Simulation summary

An O atom (bonded to 2 In, 1 Ga and 1 Zn; 2.92 Å from the defect) at interstitial H (charge -1; as a hydroxyl; nearest metals Zn at 2.4 Å, In at 2.5 Å, In at 2.5 Å, In at 2.6 Å and In at 2.9 Å) in a-InGaZnO (In:Ga:Zn = 2:3:1) was studied in LAK on r2SCAN geometries (remark: such values missed their lab check; a learned potential made the glass; metals trap two of the electrons, and in HSE06 such forms are almost never as stable as charge +1; includes a lasting rearrangement of the glass), where its ¹⁷O quadrupolar coupling constant C_Q equals 1.68 MHz. Within r2SCAN+rVV10, a surface Ru atom (bonded to 9 Ru, and to O of the adsorbate; 0.1 Å above the adsorbate-free surface's top heavy atom; one of 4 alike) beside reacted O2 (split into 2 × O (on Ru)) on clean (0001) surface of ruthenium (coverage 0.99 per nm²) (remark: other products may be lower) is found to have a smallest bond length d(Ru–Ru) of 2.57 Å, a largest bond length d(Ru–Ru) of 2.84 Å and a bond length between surface Ru and adsorbate O of 1.98 Å. Within transition-state theory on optB88-vdW//r2SCAN+rVV10, iodoethane adsorbed on bare copper(111) (0.88 nm² cell, gas at 10 Pa) (remark: not checked against measurements) is found to have a log10 θ_eq of the intact molecule at 250 °C, neglecting reactions of -5.9. Within PBE0-D3(BJ) on r2SCAN+rVV10 geometries, one CO molecule in amorphous SiBCN with 8% H (modelled as Si28B24N54C8H10) (remark: not checked against measurements; the glass is a bond-switching model; for the intact gas, which may also react with the glass; in some cells counted from a lower form of the glass) is found to have an insertion energy at the most favorable site (from the gas phase, negative when bound, median across 5 cells) of -0.45 eV. Within LAK ΔSCF on r2SCAN geometries, an In atom (neighbours O at 2.05, 2.05, 2.11, 2.24 and 2.35 Å; nearest metal Zn at 3.17 Å) in a-InGaZnO (In:Ga:Zn = 1:3:2) (defect-free, quenched sample 4) (remark: not checked against measurements; a learned potential made the glass) is found to have an In 3d BE shift vs. mean In BE of the defect-free film of 0.09 eV. An O atom (neighbours In at 2.08 Å (which has 5 O), In at 2.13 Å (6 O), In at 2.16 Å (5 O); 2.86 Å from the defect) at an O vacancy (charge 0; the missing O was bonded to 2 In and 2 Zn; nearest metals Zn at 1.6 Å, Zn at 1.9 Å, In at 2.1 Å, In at 2.5 Å and Ga at 3.4 Å) in a-InGaZnO (In:Ga:Zn = 2:1:1) was studied in LAK with a full core hole on r2SCAN geometries (remark: such values missed their lab check; a learned potential made the glass), where its O K-edge onset energy relative to that of the same atom in the defect-free cell equals -0.35 eV and its defect-induced shift of the same atom's O K-edge absorption centroid equals -0.07 eV. Ce-substituted Pca2₁ HfO₂, 6.25% of cation sites ((111) film at 0% biaxial strain, one quasi-random Hf30Ce2O64 cell) was studied in DFT-LDA (remark: not checked against measurements), where its tr(ε^S)/3 (static, relative) equals 22.4, its κ along the surface normal of the film (static, fixed strain) equals 22.4, its average high-frequency dielectric constant ε_∞ equals 5.34, its long-axis (a) static dielectric constant, strain-clamped equals 20.0, its low-frequency dielectric constant along [010], clamped cell equals 24.6 and its static dielectric constant along the polar c axis at fixed strain equals 22.6. Within r²SCAN, an O atom (bonded to 4 In; 3.17 Å from the defect) at interstitial H (charge +1; as a hydroxyl; nearest metals In at 2.6 Å, In at 2.7 Å, Zn at 2.9 Å, In at 3.2 Å and In at 3.3 Å) in a-InGaZnO (In:Ga:Zn = 4:2:3) (remark: not checked against measurements; a learned potential made the glass; without the cell's charged background, about 0.2 eV higher per unit of positive charge; with the core hole its sign may differ) is found to have an O 1s binding energy shift in the initial-state approximation, relative to the O mean in the pristine film of 0.52 eV and an initial-state chemical shift of the O 1s XPS binding energy from the same atom's defect-free value of 0.08 eV. The reaction Si-H + H2 → Si-H + H2 of one molecule with one Si-H bond in amorphous SiC:H with a hydrogen content of 42 at.% (simulation cell Si₄₀C₄₄H₆₀) (at the bond with the lowest transition state found) was studied in r2SCAN on r2SCAN+rVV10 geometries (remark: barely checked against measurements; the glass is a bond-switching model; probably about 0.2 eV too low, to judge by coupled cluster on molecules), where its activation energy relative to the molecule's lowest-energy state next to the bond equals 2.30 eV. the reaction VH₃(g) + e⁻ → VH₂⁺(g, rearranged) + H⁻(g) + e⁻ was studied in PBE0-D3(BJ)//ωB97X-D3(BJ) (remark: not checked against measurements), where its thermochemical threshold E_th(0 K) equals 8.29 eV. The band of the torsion of CH3 bonded to C (one mode per cell) at the reacting site after the step O-H* + Si(nPr)Cl3 → O-Si(nPr)Cl2* + HCl on α-cristobalite SiO2(101) with 4.9 single silanols per nm² (1.6 nm² cell) was studied in GGA-PBEsol (remark: not checked against measurements; the product may have lower forms; less sure, as it couples to atoms that were held; rough, from few k-points), where its in-plane IR intensity per cell (x + y) equals 0.4 km/mol. Within r2SCAN on HSE06 geometries, copper on the hafnium site (CuHf) in monoclinic HfO₂ [P2₁/c] (charge -2, spin 1/2, about C1 symmetry, nucleus: O with 4 Hf at 2.12 to 2.25 Å, 4.4 Å from the atom with the most spin) (remark: in a test radical the isotropic part was over 25% off the all-electron value) is found to have a ¹⁷O Fermi contact term of -3.45 MHz and an axial component of the ¹⁷O hyperfine tensor, (A∥ − A_iso)/2 of -1.33 MHz.